Calculated properties

Within HSE06 (relaxed in HSE06) + transition-state theory with r2SCAN prefactors, interstitial H in amorphous InGaZnO4 (168-atom sample no. 5) (remark: a learned potential made the glass; the activation energy is too high, to judge by measurements) is found to have an E$_a$(D) of the defect (q = +1, 100–400 °C) of 1.18 eV and a log10 of the diffusion pre-exponential factor D$_0$ in cm²/s, charge state +1, 100 to 400 °C of -2.1.